Computed values

YZrIn2 (space group P4/mmm) by DFT (r2SCAN) -> total magnetic moment per atom 0.00 μ_B/atom